First-principles data

gaseous Ir(dmae)2⁻, anion of: bis(2-dimethylaminoethoxo)iridium by ωB97M-V//ωB97X-D3(BJ) (remark: more diffuse functions might bind the anion more; the ion is at best metastable) → ground-state spin multiplicity 1
gaseous Ir(cyclo[C(CH2CH2)CHCHCHCH])(cod), cod: 1,5-cyclooctadiene by ωB97M-V//ωB97X-D3(BJ) → ground-state spin multiplicity 2
gaseous W(CH2SiH2CH2SiH2Cl)Cl4 by ωB97M-V//ωB97X-D3(BJ) → ground-state spin multiplicity 2
gaseous Ir(hfac)(cod)⁻, anion of: (1,5-cyclooctadiene)(hexafluoroacetylacetonato)iridium by ωB97M-V//ωB97X-D3(BJ) → ground-state spin multiplicity 2
gaseous ZrCl(OMe), name: chloro(methoxo)zirconium by ωB97M-V//ωB97X-D3(BJ) (remark: a ground state's spin is unsure) → ground-state spin multiplicity 3
gaseous MoCl2(OEt)⁻, anion of: dichloro(ethoxo)molybdenum by ωB97M-V//ωB97X-D3(BJ) → ground-state spin multiplicity 5
gaseous Zn(SiMe3)⁻, anion of: (trimethylsilyl)zinc by ωB97M-V//ωB97X-D3(BJ) → ground-state spin multiplicity 1
gaseous WO2F by ωB97M-V//PBE0-D3(BJ) → ground-state spin multiplicity 2
gaseous Fe(CO)2(NO)⁺, cation of: dicarbonyl(nitrosyl)iron by ωB97M-V//ωB97X-D3(BJ) (remark: spin-contaminated) → ground-state spin multiplicity 3
gaseous Rh(OH)2⁻, anion of: dihydroxorhodium by ωB97M-V//ωB97X-D3(BJ) → ground-state spin multiplicity 3
gaseous CH2OMe⁻, rearranged, anion of: methoxymethyl radical by ωB97M-V//ωB97X-D3(BJ) → ground-state spin multiplicity 1
gaseous Cu(OEt)⁺, cation of: ethoxocopper by ωB97M-V//ωB97X-D3(BJ) → ground-state spin multiplicity 2
gaseous WCl5(NH2Me) by ωB97M-V//PBE0-D3(BJ) → ground-state spin multiplicity 2
gaseous CuHF⁺, rearranged, cation of: fluorohydridocopper by ωB97M-V//ωB97X-D3(BJ) → ground-state spin multiplicity 1
gaseous Cd(OH)⁺, cation of: hydroxocadmium by ωB97M-V//ωB97X-D3(BJ) → ground-state spin multiplicity 1
gaseous RuBr⁺, cation of: ruthenium monobromide by ωB97M-V//ωB97X-D3(BJ) → ground-state spin multiplicity 5
gaseous IrClBr⁻, anion of: bromochloroiridium by ωB97M-V//ωB97X-D3(BJ) → ground-state spin multiplicity 3
gaseous MoCp2Cl⁺, cation of: chlorobis(cyclopentadienyl)molybdenum by ωB97M-V//ωB97X-D3(BJ) (remark: a ground state's spin is unsure) → ground-state spin multiplicity 1
gaseous YI2 by ωB97M-V//PBE0-D3(BJ) → ground-state spin multiplicity 2
gaseous NtBu⁻, anion of: tert-butylnitrene by ωB97M-V//ωB97X-D3(BJ) → ground-state spin multiplicity 2
gaseous Pb(NMe2) by ωB97M-V//PBE0-D3(BJ) → ground-state spin multiplicity 2
gaseous BeCl⁻, anion of: beryllium monochloride by ωB97M-V//ωB97X-D3(BJ) → ground-state spin multiplicity 1
gaseous ReCp(CO)2(PMe3) by ωB97M-V//PBE0-D3(BJ) → ground-state spin multiplicity 1
gaseous Rh(dmap)3, dmap: 1-dimethylamino-2-propoxo by ωB97M-V//PBE0-D3(BJ) → ground-state spin multiplicity 1